Calculated properties

We ran r2SCAN+rVV10 on SnAu<sub>2</sub>O<sub>4</sub> [#7] and found that its density is 10.00 g/cm³, its energy above competing phases is 90 meV/atom and its cohesive energy is 4.04 eV/atom.
We ran DFT-r2SCAN on a Rh<sub>7</sub>NiFe<sub>8</sub>(110) slab [#221] and found that its surface energy is 2.03 J/m2.
We ran DFT-r2SCAN on a MnAg<sub>2</sub>CO<sub>2</sub>F<sub>6</sub>(021) slab [#12] and found that its surface energy is 0.29 J/m2.
We ran optB86b-vdW on SbI<sub>5</sub>Cl<sub>4</sub> [#1] and found that its density is 4.14 g/cm³ and its energy above competing phases is 36 meV/atom.